Computed values

a-In-Zn-O (cation ratio In:Zn = 1:1), Zn atom (bonded to 4 O at 1.93 to 2.00 Å), undefected host, quenched structure no. 6 | r2SCAN meta-GGA (remark: such values missed their lab check; a learned potential made the glass) | ⁶⁷Zn quadrupole coupling C_Q (eQV_zz/h) 20.7 MHz | asymmetry parameter η of the electric field gradient tensor 0.43